Computed values

According to r2SCAN+rVV10, Rb$_{3}$FeSe$_{4}$ [C2] has an electron mass (at 30° from the normal to the ab plane) of 2.0 m_e, an electron mass (at 10° from [10−1]) of 4.6 m_e and an electron mass (along b) of 7.8 m_e.
According to r2SCAN with HSE06 band edges, a carbon atom occupying an oxygen lattice site (C$_{O}$) in Tm$_{6}$UO$_{12}$ [R$\bar{3}$] (Wyck. 18f, x/a = 0.03, y/b = 0.2, z/c = 0.89) (remark: further charges may be stable) has a zero phonon line (hole capture at charge +3) of 1.87 eV, a relaxation energy (hole capture at charge +3) of 0.87 eV, a mean phonon energy (hole capture at charge +3) of 90 meV, a lower bound on the Huang Rhys factor (hole capture at charge +3) of 9.7, a classical barrier to nonradiative capture (hole capture at charge +3) of 0.29 eV and an emission peak if radiative (hole capture at charge +3) of 1.01 eV.
According to GW (G₀W₀@r2SCAN), BaCuSeF [P4/nmm] has a theoretical least direct gap of 2.91 eV, a quasiparticle weight at valence top of 0.73, a quasiparticle weight at conduction bottom of 0.80, a theoretical band gap with spin-orbit coupling of 2.86 eV and a theoretical least direct gap with spin-orbit coupling of 2.86 eV. Experiment gives it a band gap of 3.0 eV (298 K, bulk sample, undoped) and a band gap of 3.0 eV (P4/nmm, 298 K, bulk, undoped).
At the r2SCAN+SOC level, tetragonal CaCoFeSi2 [I-4m2] shows an orbital moments (spins along b, Fe) of 0.064 μB, an orbital moments (spins along [1 0 −0.03], Fe) of 0.056 μB and an orbital moments (spins along [1 0 −0.03], Co) of 0.004 μB.
According to r2SCAN, MgMnIr$_{2}$ [P4/mmm] has a field gradient's asymmetry (Mg) of 0.92, a quadrupole coupling size (Mg) of 0.195 MHz and a highest NQR line (Mg) of 0.052 MHz.
At the HSE06+SOC level, holes in YWC2 [Pnma] shows a Seebeck coefficient at 900 K (doping 1e+18 per cm³) of 0 μV/K, a Seebeck coefficient at 900 K (doping 1e+19 per cm³) of 0 μV/K, a Seebeck coefficient at 900 K (doping 1e+20 per cm³) of 0 μV/K and a Seebeck coefficient at 900 K (doping 1e+21 per cm³) of -1 μV/K.
At the r2SCAN level, gold-197 Mössbauer spectra of Mg$_{5}$Au$_{2}$Ga$_{5}$ [C2/m] shows a quadrupole splitting (Au) of 2.34 mm/s, a field gradient Vzz (Au) of 22.1 ×10²¹ V/m² and a field gradient's asymmetry (Au) of 0.01.
At the r2SCAN+rVV10 level, the tetragonal NbAs (001)/tetragonal Ir$_{3}$Si (001) interface (remark: the work of separation and contact potential missed their lab checks) shows a work of separation of 4.18 J/m².
According to r2SCAN, a neutral magnesium monovacancy (V$_{Mg}$) in MgNi$_{4}$Cu [F$\bar{4}$3m] (Mg-rich) (remark: ends as another defect, in which one Ni atom has moved into the empty site) has a defect formation energy of 2.2 eV.
At the r2SCAN level, Mo2CoB2 [P4/mbm] shows a net moment of 0.2 μB per atom.
At the r2SCAN+SOC level, Sr$_{2}$YAlCr$_{2}$O$_{7}$ [Ima2] shows an orbital moments (spins along c, Cr) of -0.013 μB.
At the r2SCAN level, TaVMn2Ir2Al2 [P-4m2] shows a field gradient Vzz (Ir) of -0.57 ×10²¹ V/m², a field gradient's asymmetry (Ir) of 0.70, a quadrupole coupling size (Ir) of 11.2 MHz and a highest NQR line (Ir) of 6.03 MHz.
At the r2SCAN level, iridium-193 Mössbauer spectra of CeIrGe$_{3}$ [I4mm] shows an isomer shift against Ir metal (Ir) of 0.07 mm/s, a quadrupole splitting (Ir) of -1.70 mm/s, a field gradient Vzz (Ir) of -11.0 ×10²¹ V/m² and a field gradient's asymmetry (Ir) of 0.00.
According to r2SCAN with HSE06 band edges, a zirconium monovacancy (V$_{Zr}$) in BaZrN$_{2}$ [P4/nmm] has a unpaired electrons (charge 0) of 2.
At the r2SCAN+rVV10 level, a film of Pd (111) on α-silicon nitride-type Si$_{3}$N$_{4}$ (10$\bar{1}$0) (remark: this method failed its lab check) shows a work of separation of 2.13 J/m² and a work of adhesion (at most twice the metal's surface energy) of 2.13 J/m².
According to HSE06, a nickel atom occupying a calcium lattice site (Ni$_{Ca}$) in orthorhombic Ca$_{2}$Si (4c site (0.15, 0.25, 0.58)) has a transition level above valence band (0/-1) of 0.16 eV and a transition level below conduction band (0/-1) of 0.55 eV.